Computed values

At the DD-RSH-CAM level, interstitial P in 4H-SiC (P63mc) (remark: a lower state may be missing; the guest may have taken a host atom's site; an unsure finite-size correction; this method missed its lab check) shows an ε(5+/3+) − E_v of 0.61 eV and an E_c − ε(5+/3+) of 2.73 eV. According to r2SCAN, a N–vacancy defect pair (N_O–V_O) in baddeleyite-type HfO2 (at O sites with 4 Hf neighbors (average 2.20 Å) and 3 Hf neighbors (average 2.08 Å), spin moment 1 μB in the 0 charge state and 0 μB in the -1 charge state, with the -1 charge state in a metastable structure) (remark: this method missed its lab check) has an acceptor ionization energy (0/-) of 3.77 eV and an E_c − ε(0/-) of 0.81 eV.